Task: estimate the SevenNet-0 (machine-learned potential) result for ordered Na0.5Li0.5TaO3 (space group #38).
Answer: lowest optical phonon at the zone centre (negative if imaginary) -179.4 cm⁻¹

Task: estimate the GGA-PBE result for ordered Mg0.5Zn0.5Se (space group #156).
Answer: lowest optical phonon at the zone centre (negative if imaginary) 51.68 cm⁻¹ and mean electronic relative permittivity 5.868